Calculated properties

Within r2SCAN+rVV10, a shorted capacitor with a tetragonal PbTiO3 (001) ferroelectric layer (P4mm) on SrRuO3(001) and under SrVO3(001), each electrode SrO-terminated at the film (17 cation planes thick, ending in TiO2, cubic perovskite SrRuO3 and cubic perovskite SrVO3 strained to fit the film, abrupt single-domain model, polarized away from the top interface, reached by spontaneous reversal from the opposite polarity) (remark: not checked against measurements; carriers spilled into the film in r2SCAN+rVV10, so barriers and fields reflect a pinned band edge, not the interface) is found to have an out-of-plane E-field in the film (negative if depolarizing) of -3.9 MV/cm.

Within PBEsol on r2SCAN+rVV10 geometries, the Cu(111)/w-Al0.86B0.14N(0001)/Cu(111) capacitor in short circuit (film: 8 cation layers, single domain, alloy ordering: zigzag minority-cation chains, electrodes: FCC Cu strained to film, interfaces: abrupt) (remark: not checked against measurements; the electrode is strained by up to 6.1%) is found to have an out-of-plane E-field in the film (negative if depolarizing) of -3.3 MV/cm.

a shorted FeCAP made of (001)-oriented Pca21 Hf0.5Zr0.5O2 and (100)-oriented, oxygen-terminated RuO2 electrodes (8 cation planes thick, ordered alloy, rutile RuO2 strained to fit the film, abrupt single-domain model, polarization counted from cubic fluorite, with 1 O added for each outermost cation at its top interface, polarized away from the top interface) was studied in PBEsol on r2SCAN+rVV10 geometries (remark: not checked against measurements; sensitive to spin), where its out-of-plane E-field in the film (negative if depolarizing) equals -9.4 MV/cm.

Within r2SCAN+rVV10, a wurtzite-phase Ga0.67Sc0.33N (0001) layer between two grounded Al-terminated RuAl (001) contacts (8 cation layers thick, ordered alloy with zigzag minority-cation chains, CsCl-type RuAl strained to match the film, abrupt interfaces, single domain) (remark: not checked against measurements) is found to have an out-of-plane E-field in the film (negative if depolarizing) of -1.2 MV/cm.

Within TASK on r2SCAN+rVV10 geometries, tetragonal (P4mm) PbTiO3(001) sandwiched between short-circuited Au(001) electrodes (ferroelectric thickness 16 cation layers, lower face TiO2, upper face PbO, fcc gold contacts strained to match it, ideally abrupt interfaces, one domain, P toward the top contact after switching on its own from the opposite direction) (remark: not checked against measurements; the electrode is strained by up to 5.7%) is found to have an out-of-plane E-field in the film (negative if depolarizing) of -3.1 MV/cm.

a (001)-oriented SrRuO3/P4mm-PbTiO3/SrRuO3 heterostructure with RuO2-terminated electrodes under short-circuit boundary conditions (17 cation planes thick, PbO-terminated, cubic perovskite SrRuO3 electrodes strained to the film, abrupt single-domain model, with La replacing all outermost cations at the top interface, P pointing away from the top interface) was studied in PBEsol on r2SCAN+rVV10 geometries (remark: not checked against measurements; sensitive to spin; carriers spilled into the film in r2SCAN+rVV10, so barriers and fields reflect a pinned band edge, not the interface), where its out-of-plane E-field in the film (negative if depolarizing) equals -2.0 MV/cm.

a shorted capacitor of monoclinic (P21/c) ZrO2 (001) between Pt(110) electrodes (8 cation planes thick, clamped to the polar phase's lattice, twofold axis a along the polar phase's long axis, fcc Pt strained to fit the film, abrupt single-domain model) was studied in RPBE on r2SCAN+rVV10 geometries (remark: not checked against measurements; the electrode is strained by up to 5.3%; an electrode reconstructed), where its absolute value of the out-of-plane field E_z in the film equals 0.8 MV/cm.

Within PBEsol on r2SCAN+rVV10 geometries, the short-circuited Co/wz-Al0.75Y0.25N/Co heterostructure with all layers (0001)-oriented (monodomain film with 8 cation planes and abrupt contacts, chemically ordered with the minority cation in zigzag chains, lattice mismatch taken up by straining the hcp Co) (remark: not checked against measurements) is found to have an out-of-plane E-field in the film (negative if depolarizing) of 1.4 MV/cm.